First-principles data

With HSE06 ΔSCF on r2SCAN+rVV10 geometries, we obtain for a B atom (bonded to 3 Cl, and to N of the surface) of intact adsorbed BCl3 on bare β-Si3N4(10-10) (coverage 0.76 per nm²) (remark: its lab check passed, but had no case like this; at best metastable, as a reacted form is lower; a bond of the surface opens; less sure, as electrons probably drifted into a level that the hole pulls down) a B 1s BE (vs. E_vac of the adsorbate-free surface, one-point calibration to experiment) of 200.24 eV.
Calculations on a B atom (in B2H6; bonded to 4 H) of reacted B2H6 (rearranged) on hydroxylated h-La2O3(0001) with 10.0 OH nm⁻² (coverage 0.83 per nm²) with PBEsol ΔSCF on r2SCAN+rVV10 geometries (remark: its lab check passed, but had no case like this; one of several forms of this termination; the surface is metastable, as it has a lower form; other products may be lower; a little less sure, as it converged slowly) yield a B 1s BE (vs. E_vac of the adsorbate-free surface, one-point calibration to experiment) of 192.26 eV.
With r2SCAN ΔSCF on r2SCAN+rVV10 geometries, we obtain for a B atom (in B2H6; bonded to 3 H, and to O and 2 Mg of the surface) of reacted B2H6 (rearranged) on bare MgO(100) (coverage 0.71 per nm²) (remark: its lab check passed, but had no case like this; other products may be lower) a B 1s BE (vs. E_vac of the adsorbate-free surface, one-point calibration to experiment) of 194.96 eV.
Calculations on a B atom (in BCl2; bonded to 2 Cl, and to 3 Cu of the surface) of the adsorbed product of the step BCl3 → BCl2* + Cl* on bare Cu(111) (coverage 1.14 per nm²) with RPBE ΔSCF on r2SCAN+rVV10 geometries (remark: its lab check passed, but had no case like this; the product may have lower forms) yield a B 1s core-level binding energy relative to E_F (calibrated against one experimental peak) of 190.56 eV.
Calculations on a B atom (in BCl2; bonded to 2 Cl, and to 2 Pt of the surface) of the adsorbed product of the step BCl3 → BCl2* + Cl* on bare Pt(111) (coverage 0.94 per nm²) with RPBE ΔSCF on r2SCAN+rVV10 geometries (remark: its lab check passed, but had no case like this; the program warned about the relaxation's electronic state; the product may have lower forms) yield a B 1s core-level binding energy relative to E_F (calibrated against one experimental peak) of 190.50 eV.
With r2SCAN ΔSCF on r2SCAN+rVV10 geometries, we obtain for a B atom (in BH3; bonded to 3 H, and to C and Si of the surface) of reacted BH3 (turned into CH6B (with CH3 from the slab, on Si)) on α-cristobalite SiO2(101) with 2.4 OSiMe3 and 2.4 OH per nm² (coverage 0.61 per nm²) (remark: its lab check passed, but had no case like this; one of several forms of this termination; other products may be lower) a B 1s BE (vs. E_vac of the adsorbate-free surface, one-point calibration to experiment) of 194.09 eV.